PtPdCo4Ni2 (Pm); HSE06 (remark: doubtful); mixing energy relative to NiCo2Pd and NiCo2Pt in the P3m1 structure -51.85 meV/atom
PtPd3Co8Ni4 (P3m1); r²SCAN (remark: doubtful: it includes the strain energy of another functional's geometry); mixing energy relative to NiCo2Pd and NiCo2Pt in the P3m1 structure -1.644 meV/atom